DFT results

At the r2SCAN+rVV10 level, the band of the scissor of SiH2 bonded to C and Si (one mode per cell) at the reacting site after the step SiH3CH3(g) → SiH2CH3* + H* (at the two atoms of one dimer (bare Si and bare Si)) on clean Si(001)-2×1 (2.4 nm² cell) (remark: not checked against measurements; the product may have lower forms) shows an IR intensity per cell with the field normal to the surface of 0.3 km/mol.

According to rev-vdW-DF2, the band of the free S-H stretch of hydrogen-bonded SH2 bonded to Zn (one mode per cell) at the reacting site before the step S-H* + HfCl4 → S-HfCl3* + HCl on zinc-blende ZnS(110) with 1 ML of H₂S (one per surface Zn), one-third dissociated into SH and H (supercell cross-section 1.2 nm²) (remark: not checked against measurements) has an IR intensity per cell with the field normal to the surface of 0.0 km/mol.

At the r2SCAN+rVV10 level, the band of the umbrella of CH3 bonded to C (one mode per cell) at the reacting site after the step O-SiMe3* + ZnEt2 → O-ZnEt* + SiMe3Et (earlier: SiMe3(NMe2) binds at O-H and loses NMe2 as HNMe2) on α-cristobalite SiO2(101) with 4.9 single silanols per nm² (1.6 nm² cell) (remark: not checked against measurements; the product may have lower forms) shows an IR intensity per cell with the field normal to the surface of 0.4 km/mol.

At the DFT-PBEsol level, the band of the N-H stretch of NH bonded to Hf and Si (one mode per cell) at the reacting site after the step N-H* + HfCl4 → N-HfCl3* + HCl on amorphous Si₃N₄ with surface NH₂ (4.3 nm⁻²) and NH (4.3 nm⁻²) (supercell cross-section 1.2 nm²) (remark: not checked against measurements; one small patch, and a learned potential made the glass; the product may have lower forms; rough, from few k-points) shows a sum of the two in-plane components of the infrared intensity per cell of 78 km/mol.

According to rev-vdW-DF2, the band of the symmetric C-H stretch of CH3 bonded to C (one mode per cell) at the reacting site before the step O-H* + O-ZnEt* → (O)2Zn* + C2H6 (earlier: ZnEt2 binds at O-H and loses Et as C2H6) on amorphous InGaZnO4 with 6.9 OH per nm² (1.2 nm² cell) (remark: not checked against measurements; one small patch, and a learned potential made the glass) has an IR intensity per cell with the field normal to the surface of 7.3 km/mol.